Relaxed structures from a DFT study of Cr on Si's site at the perfect screw dislocation in Si (Fd-3m)

They can include metastable forms and reference structures, such as a clean host or a free molecule. Learned potentials proposed many of the starting structures, and made any amorphous part.

The defect in the dipole's cell (CrSi575, charge -2, net moment 3.4 μB), relaxed in r2SCAN:
576
Lattice="20.3435 -18.8596 1.9249 19.8426 18.8596 -1.9245 0 0 15.3992" pbc="T T T"
Si 28.895 9.807 -0.955
Si 13.281 8.976 -0.698
Si 26.664 9.054 -0.735
Si 13.278 6.619 -0.63
Si 15.503 9.778 -0.554
Si 24.415 13.005 -0.575
Si 17.763 5.877 -0.464
Si 24.447 5.915 -0.536
Si 19.983 6.682 -0.453
Si 19.974 9.039 -0.494
Si 22.198 9.842 -0.537
Si 15.5 12.136 -0.521
Si 22.19 12.201 -0.483
Si 17.72 12.937 -0.443
Si 17.791 3.522 -0.324
Si 17.697 15.293 -0.31
Si 19.91 16.105 -0.287
Si 13.566 -0.453 0.049
Si 15.732 0.363 -0.03
Si 39.043 0.386 0.014
Si 19.84 18.457 -0.038
Si 32.302 0.346 0.096
Si 5.593 0.442 0.084
Si 24.653 -3.508 0.39
Si 13.504 -2.813 0.362
Si 5.486 2.787 0.363
Si 34.543 3.502 0.415
Si 26.874 -2.706 0.524
Si 28.904 0.358 0.516
Si 11.318 -3.702 0.647
Si 32.342 2.684 0.573
Si 7.717 3.513 0.612
Si 11.307 -6.022 0.721
Si 7.711 5.889 0.703
Si 29.153 -6.64 0.823
Si 30.022 6.65 0.844
Si 30.023 9.013 0.921
Si 9.057 -6.692 1.046
Si 9.926 6.662 1.045
Si 9.926 9.028 0.961
Si 27.783 5.93 1.142
Si 31.357 -5.829 1.155
Si 31.328 -3.432 1.19
Si 27.793 3.587 1.195
Si 12.159 9.785 1.177
Si 25.55 9.842 1.233
Si 12.202 2.681 1.346
Si 14.409 5.847 1.339
Si 25.546 12.207 1.3
Si 6.764 -2.666 1.38
Si 16.632 6.647 1.436
Si 23.328 6.701 1.398
Si 16.626 9.004 1.386
Si 23.322 9.059 1.37
Si 18.848 9.807 1.43
Si 14.379 12.921 1.393
Si 4.546 -3.491 1.502
Si 33.576 -2.782 1.535
Si 25.583 2.769 1.518
Si 14.424 3.489 1.488
Si 21.106 5.901 1.478
Si 18.839 12.163 1.475
Si 21.057 12.967 1.465
Si 10.282 -0.551 1.606
Si 18.915 2.735 1.633
Si 21.129 3.544 1.608
Si 21.029 15.322 1.608
Si 25.513 0.416 1.837
Si 23.343 -0.388 1.915
Si 33.526 -0.44 1.893
Si 2.19 0.416 1.912
Si 12.401 0.356 1.883
Si 18.986 0.384 1.896
Si 16.78 -0.432 1.951
Si 6.673 -0.341 2.031
Si 35.732 0.37 1.951
Si 19.155 -16.122 2.19
Si 21.366 -15.306 2.209
Si 21.282 -3.539 2.207
Si 16.831 -2.785 2.185
Si 23.493 -2.728 2.249
Si 21.348 -12.95 2.338
Si 19.094 -6.697 2.34
Si 21.311 -5.892 2.348
Si 14.619 -3.591 2.292
Si 35.67 2.715 2.284
Si 4.36 3.575 2.289
Si 16.892 -12.207 2.382
Si 23.567 -12.146 2.411
Si 16.883 -9.852 2.429
Si 23.569 -9.788 2.441
Si 19.103 -9.051 2.385
Si 14.632 -5.946 2.423
Si 14.673 -13.004 2.477
Si 25.797 -6.623 2.51
Si 10.153 -2.774 2.516
Si 12.413 -9.096 2.626
Si 25.79 -8.979 2.576
Si 12.417 -6.746 2.633
Si 28.049 -3.483 2.572
Si 31.166 3.503 2.586
Si 28.034 -5.852 2.695
Si 8.814 2.867 2.657
Si 31.156 5.86 2.713
Si 8.707 0.56 2.934
Si 28.779 0.574 2.945
Si 28.897 9.82 2.898
Si 7.935 -5.87 3.036
Si 11.059 5.854 3.038
Si 32.5 -6.716 3.08
Si 28.914 2.883 3.099
Si 26.672 6.688 3.125
Si 13.277 9.003 3.15
Si 26.669 9.051 3.127
Si 7.944 -3.5 3.158
Si 30.265 -2.749 3.192
Si 11.062 3.487 3.182
Si 13.284 6.64 3.221
Si 24.444 5.922 3.319
Si 15.504 9.784 3.296
Si 22.194 9.835 3.31
Si 15.497 12.14 3.328
Si 24.41 12.994 3.264
Si 34.707 -3.583 3.447
Si 24.463 3.567 3.439
Si 17.756 5.87 3.384
Si 19.978 6.676 3.392
Si 19.971 9.033 3.353
Si 22.188 12.193 3.364
Si 17.718 12.941 3.408
Si 3.395 -2.72 3.485
Si 15.562 2.7 3.471
Si 17.779 3.513 3.521
Si 17.694 15.297 3.544
Si 36.923 -2.781 3.558
Si 22.247 2.764 3.552
Si 19.907 16.107 3.569
Si 26.736 -0.343 3.748
Si 3.238 -0.379 3.827
Si 36.892 -0.428 3.816
Si 15.604 0.357 3.826
Si 22.28 0.414 3.819
Si 19.84 18.456 3.847
Si 13.379 -0.459 3.929
Si 20.093 -0.403 3.851
Si 5.404 0.436 3.903
Si 32.511 0.364 3.911
Si 39.093 0.386 3.856
Si 22.493 -16.094 4.108
Si 17.951 -3.569 4.126
Si 20.161 -2.755 4.1
Si 18.041 -15.339 4.154
Si 24.637 -3.489 4.238
Si 13.49 -2.804 4.21
Si 30.395 -0.553 4.181
Si 5.471 2.794 4.215
Si 18.014 -12.983 4.286
Si 24.688 -12.931 4.338
Si 20.232 -12.177 4.274
Si 20.225 -9.82 4.312
Si 15.758 -6.725 4.336
Si 22.441 -6.657 4.298
Si 17.975 -5.923 4.258
Si 34.527 3.493 4.267
Si 13.545 -12.233 4.446
Si 15.761 -9.08 4.37
Si 22.447 -9.016 4.352
Si 24.663 -5.85 4.391
Si 26.857 -2.672 4.355
Si 32.306 2.689 4.416
Si 26.911 -12.148 4.507
Si 13.542 -9.883 4.508
Si 26.913 -9.793 4.517
Si 11.258 -3.529 4.462
Si 7.657 3.683 4.497
Si 11.267 -5.905 4.557
Si 7.67 6.003 4.569
Si 29.149 -6.681 4.683
Si 30.019 6.661 4.698
Si 29.142 -9.04 4.76
Si 9.93 9.025 4.816
Si 30.021 9.021 4.771
Si 9.052 -6.675 4.902
Si 9.922 6.668 4.892
Si 31.402 -6.013 5.004
Si 27.795 5.907 5.029
Si 31.411 -3.693 5.063
Si 27.798 3.546 5.114
Si 12.163 9.77 5.055
Si 25.538 9.859 5.077
Si 25.534 12.215 5.15
Si 6.772 -2.699 5.2
Si 12.212 2.651 5.225
Si 14.407 5.839 5.188
Si 23.319 6.705 5.248
Si 16.625 9.003 5.237
Si 23.316 9.062 5.22
Si 4.551 -3.507 5.341
Si 14.431 3.474 5.343
Si 21.099 5.905 5.326
Si 16.632 6.643 5.287
Si 18.85 9.806 5.28
Si 18.842 12.164 5.324
Si 14.384 12.913 5.252
Si 21.063 12.97 5.315
Si 33.597 -2.81 5.385
Si 25.574 2.788 5.374
Si 8.688 0.533 5.457
Si 18.907 2.737 5.479
Si 21.12 3.55 5.455
Si 21.037 15.327 5.458
Si 33.66 -0.455 5.741
Si 6.569 -0.375 5.738
Si 18.962 0.385 5.726
Si 25.639 0.44 5.662
Si 16.773 -0.434 5.756
Si 23.428 -0.374 5.756
Si 2.2 0.413 5.817
Si 35.827 0.36 5.794
Si 12.301 0.325 5.877
Si 19.171 -16.123 6.039
Si 16.825 -2.784 6.027
Si 21.38 -15.313 6.058
Si 14.615 -3.593 6.137
Si 21.285 -3.531 6.06
Si 23.499 -2.717 6.106
Si 35.677 2.702 6.124
Si 4.359 3.573 6.147
Si 21.356 -12.957 6.188
Si 16.887 -12.209 6.234
Si 19.102 -9.049 6.237
Si 19.094 -6.694 6.194
Si 21.313 -5.887 6.201
Si 14.666 -13.01 6.335
Si 23.574 -12.154 6.262
Si 16.881 -9.853 6.282
Si 23.568 -9.798 6.291
Si 14.633 -5.947 6.264
Si 25.794 -9.016 6.42
Si 12.41 -6.729 6.437
Si 25.787 -6.655 6.354
Si 28.005 -3.507 6.395
Si 8.82 2.755 6.366
Si 31.126 3.483 6.447
Si 12.409 -9.085 6.451
Si 28.013 -5.872 6.539
Si 10.162 -2.882 6.508
Si 31.137 5.851 6.562
Si 30.362 -0.589 6.67
Si 28.893 9.817 6.749
Si 10.267 -0.575 6.783
Si 7.919 -5.867 6.895
Si 30.256 -2.899 6.91
Si 11.042 5.848 6.884
Si 32.509 -6.742 6.984
Si 7.914 -3.501 7.037
Si 28.9 2.777 7.037
Si 11.03 3.48 7.005
Si 26.65 6.735 6.957
Si 13.282 8.972 7.008
Si 26.656 9.079 6.967
Si 13.279 6.616 7.072
Si 15.503 9.777 7.148
Si 24.417 13 7.124
Si 17.764 5.877 7.237
Si 24.437 5.929 7.166
Si 19.985 6.681 7.248
Si 19.975 9.038 7.206
Si 22.199 9.841 7.163
Si 15.499 12.135 7.185
Si 22.191 12.199 7.217
Si 34.71 -3.593 7.309
Si 3.414 -2.722 7.33
Si 15.581 2.709 7.331
Si 24.448 3.575 7.293
Si 17.719 12.936 7.26
Si 36.92 -2.784 7.417
Si 22.235 2.768 7.398
Si 17.793 3.523 7.378
Si 17.694 15.292 7.398
Si 19.907 16.104 7.417
Si 32.386 0.309 7.612
Si 22.268 0.414 7.634
Si 3.366 -0.379 7.694
Si 20.068 -0.402 7.683
Si 26.629 -0.379 7.68
Si 36.873 -0.435 7.705
Si 15.734 0.366 7.673
Si 39.061 0.384 7.724
Si 19.833 18.455 7.68
Si 13.569 -0.451 7.75
Si 5.592 0.44 7.788
Si 20.153 -2.753 7.949
Si 28.738 0.555 7.894
Si 22.491 -16.093 7.972
Si 18.044 -15.339 7.997
Si 17.942 -3.565 7.974
Si 18.016 -12.985 8.133
Si 20.233 -12.18 8.12
Si 22.438 -6.664 8.148
Si 17.968 -5.921 8.108
Si 24.637 -3.506 8.085
Si 13.505 -2.81 8.063
Si 5.485 2.785 8.066
Si 34.521 3.467 8.102
Si 24.69 -12.931 8.199
Si 20.225 -9.824 8.16
Si 15.754 -9.081 8.221
Si 22.445 -9.021 8.2
Si 15.748 -6.724 8.187
Si 24.659 -5.865 8.237
Si 26.855 -2.701 8.222
Si 32.301 2.642 8.228
Si 13.527 -12.229 8.296
Si 11.319 -3.699 8.348
Si 7.717 3.51 8.313
Si 26.905 -12.132 8.405
Si 13.526 -9.865 8.355
Si 26.909 -9.782 8.395
Si 11.308 -6.018 8.422
Si 7.71 5.886 8.405
Si 29.144 -6.676 8.531
Si 29.144 -9.037 8.612
Si 30.018 6.667 8.552
Si 30.024 9.026 8.625
Si 9.057 -6.685 8.747
Si 9.925 6.657 8.748
Si 9.925 9.021 8.668
Si 31.37 -5.932 8.86
Si 31.362 -3.577 8.926
Si 27.754 3.684 8.928
Si 27.764 6.001 8.862
Si 12.16 9.771 8.89
Si 25.549 9.846 8.944
Si 12.203 2.682 9.048
Si 14.409 5.849 9.044
Si 25.546 12.211 9.005
Si 6.764 -2.668 9.08
Si 16.633 6.647 9.137
Si 23.327 6.705 9.106
Si 16.626 9.004 9.089
Si 23.321 9.062 9.074
Si 18.848 9.806 9.132
Si 14.374 12.921 9.099
Si 4.547 -3.494 9.202
Si 33.578 -2.81 9.232
Si 25.568 2.793 9.217
Si 14.424 3.491 9.19
Si 21.107 5.902 9.182
Si 18.838 12.162 9.177
Si 21.058 12.966 9.166
Si 10.283 -0.55 9.306
Si 18.918 2.736 9.338
Si 21.132 3.546 9.316
Si 21.028 15.321 9.31
Si 25.488 0.436 9.528
Si 33.468 -0.468 9.558
Si 23.326 -0.381 9.608
Si 35.69 0.349 9.631
Si 2.186 0.414 9.622
Si 12.402 0.357 9.584
Si 18.989 0.386 9.609
Si 16.782 -0.43 9.657
Si 6.674 -0.342 9.733
Si 19.158 -16.124 9.893
Si 21.369 -15.308 9.911
Si 21.28 -3.539 9.906
Si 16.833 -2.783 9.888
Si 23.489 -2.722 9.949
Si 21.348 -12.953 10.039
Si 19.091 -6.701 10.04
Si 21.309 -5.893 10.049
Si 14.621 -3.589 9.993
Si 35.652 2.695 9.976
Si 4.359 3.574 9.992
Si 16.881 -12.222 10.08
Si 23.565 -12.15 10.112
Si 16.877 -9.863 10.129
Si 23.565 -9.793 10.142
Si 19.098 -9.057 10.085
Si 14.634 -5.943 10.124
Si 14.658 -13.028 10.172
Si 25.788 -6.635 10.208
Si 10.154 -2.772 10.217
Si 12.415 -9.09 10.327
Si 25.784 -8.988 10.276
Si 12.419 -6.741 10.334
Si 28.028 -3.51 10.257
Si 28.789 0.556 10.349
Si 31.157 3.473 10.269
Si 28.02 -5.871 10.392
Si 8.814 2.867 10.359
Si 31.156 5.839 10.401
Si 8.708 0.56 10.635
Si 28.897 9.823 10.604
Si 7.935 -5.868 10.739
Si 11.059 5.854 10.742
Si 32.502 -6.737 10.811
Si 30.25 -2.822 10.828
Si 28.911 2.842 10.754
Si 26.669 9.06 10.845
Si 7.946 -3.499 10.859
Si 11.062 3.487 10.883
Si 13.283 6.642 10.928
Si 26.674 6.7 10.857
Si 13.276 9.005 10.864
Si 24.447 5.924 11.026
Si 15.504 9.786 10.998
Si 22.195 9.835 11.013
Si 15.495 12.142 11.032
Si 24.411 12.995 10.968
Si 17.757 5.87 11.086
Si 19.978 6.676 11.096
Si 19.972 9.033 11.055
Si 22.188 12.193 11.065
Si 17.715 12.943 11.109
Si 34.695 -3.581 11.166
Si 3.396 -2.721 11.186
Si 15.563 2.7 11.173
Si 17.781 3.513 11.224
Si 24.471 3.569 11.154
Si 17.688 15.3 11.246
Si 36.909 -2.781 11.263
Si 22.257 2.764 11.261
Si 19.902 16.108 11.268
Si 26.79 -0.329 11.373
Si 3.24 -0.38 11.531
Si 36.826 -0.43 11.532
Si 15.605 0.357 11.53
Si 22.309 0.414 11.538
Si 19.826 18.458 11.542
Si 30.264 -0.627 11.643
Si 13.38 -0.459 11.631
Si 20.113 -0.401 11.562
Si 32.406 0.306 11.588
Si 5.405 0.436 11.605
Si 39.048 0.381 11.562
Si 22.492 -16.095 11.812
Si 18.027 -15.349 11.849
Si 17.955 -3.569 11.827
Si 20.167 -2.754 11.804
Si 24.652 -3.478 11.929
Si 13.491 -2.803 11.911
Si 5.472 2.796 11.916
Si 18.007 -12.992 11.984
Si 24.688 -12.931 12.039
Si 20.227 -12.181 11.973
Si 20.224 -9.823 12.012
Si 15.758 -6.727 12.036
Si 22.445 -6.655 11.998
Si 17.976 -5.924 11.959
Si 26.871 -2.65 12.043
Si 34.51 3.472 11.96
Si 13.54 -12.244 12.141
Si 15.759 -9.084 12.069
Si 22.446 -9.015 12.052
Si 24.667 -5.842 12.089
Si 32.292 2.647 12.1
Si 26.91 -12.147 12.208
Si 13.541 -9.89 12.206
Si 26.912 -9.792 12.218
Si 11.259 -3.527 12.163
Si 7.658 3.686 12.198
Si 11.268 -5.903 12.258
Si 7.671 6.006 12.269
Si 29.145 -6.675 12.387
Si 30.03 6.64 12.394
Si 29.139 -9.034 12.462
Si 9.929 9.035 12.517
Si 30.024 9.005 12.468
Si 9.053 -6.672 12.605
Si 9.922 6.675 12.593
Si 31.388 -5.983 12.713
Si 27.822 5.848 12.729
Si 31.361 -3.656 12.785
Si 27.85 3.463 12.827
Si 12.156 9.795 12.762
Si 25.538 9.861 12.788
Si 6.773 -2.699 12.901
Si 12.211 2.651 12.925
Si 14.407 5.837 12.89
Si 16.626 9.003 12.936
Si 23.317 9.06 12.923
Si 25.534 12.217 12.856
Si 4.552 -3.507 13.042
Si 14.431 3.473 13.043
Si 21.101 5.903 13.029
Si 16.631 6.643 12.987
Si 23.321 6.703 12.954
Si 18.849 9.807 12.979
Si 18.842 12.165 13.022
Si 14.378 12.923 12.953
Si 21.063 12.971 13.014
Si 33.559 -2.806 13.093
Si 25.606 2.773 13.078
Si 8.69 0.533 13.156
Si 18.91 2.736 13.181
Si 21.124 3.548 13.159
Si 21.038 15.329 13.154
Si 6.572 -0.374 13.437
Si 18.971 0.384 13.429
Si 25.751 0.431 13.361
Si 33.505 -0.459 13.5
Si 16.78 -0.435 13.457
Si 23.506 -0.373 13.463
Si 35.714 0.348 13.51
Si 2.191 0.415 13.513
Si 12.299 0.325 13.577
Si 19.157 -16.127 13.739
Si 16.826 -2.785 13.727
Si 21.371 -15.315 13.757
Si 14.616 -3.595 13.837
Si 21.3 -3.528 13.761
Si 23.52 -2.717 13.807
Si 35.656 2.698 13.828
Si 4.358 3.577 13.845
Si 21.354 -12.957 13.887
Si 16.879 -12.218 13.932
Si 19.1 -9.051 13.937
Si 19.097 -6.694 13.893
Si 21.318 -5.885 13.9
Si 14.658 -13.027 14.03
Si 23.574 -12.149 13.961
Si 16.878 -9.859 13.981
Si 23.573 -9.791 13.99
Si 14.633 -5.949 13.964
Si 12.409 -9.092 14.149
Si 25.8 -8.999 14.119
Si 12.41 -6.734 14.136
Si 25.804 -6.631 14.052
Si 28.053 -3.44 14.079
Cr 30.353 -0.187 14.133
Si 8.821 2.756 14.065
Si 28.027 -5.819 14.234
Si 10.162 -2.882 14.208
Si 31.16 3.45 14.155
Si 31.147 5.827 14.258
Si 10.266 -0.575 14.484
Si 7.919 -5.866 14.596
Si 30.252 -2.605 14.553
Si 11.042 5.85 14.582
Si 26.668 6.7 14.649
Si 32.494 -6.706 14.693
Si 7.914 -3.501 14.737
Si 28.987 2.595 14.725
Si 11.03 3.481 14.704
Si 34.697 -3.583 15.007
Si 3.414 -2.72 15.028
Si 15.58 2.706 15.029
Si 24.464 3.559 14.992
Si 36.91 -2.78 15.117
Si 22.247 2.762 15.098
Si 22.303 0.408 15.328
Si 3.367 -0.376 15.386
Si 20.09 -0.403 15.38
Si 26.735 -0.379 15.431
Si 36.845 -0.429 15.391
Si 20.159 -2.754 15.646
Si 22.489 -16.09 15.669
Si 18.028 -15.347 15.695
Si 17.946 -3.564 15.672
Si 18.01 -12.99 15.831
Si 20.229 -12.182 15.818
Si 22.442 -6.664 15.847
Si 17.969 -5.92 15.807
Si 24.692 -12.925 15.897
Si 20.225 -9.826 15.859
Si 15.754 -9.082 15.92
Si 22.445 -9.02 15.899
Si 15.749 -6.725 15.886
Si 24.664 -5.863 15.937
Si 13.531 -12.236 15.994
Si 26.908 -12.121 16.104
Si 13.527 -9.871 16.052
Si 26.916 -9.767 16.092
Si 29.149 -9.01 16.309
